Computed values

formula & space group & theory & volume per atom [Å³/atom] \\
\hline
monoclinic CdMgPbSnTe$_{4}$ & P2/m, No. 10 & DFT (r2SCAN) & 31 \\
trigonal Se$_{6}$SnTi$_{2}$ & P$\bar{3}$1m, No. 162 & r2SCAN+D3(BJ) & 23 \\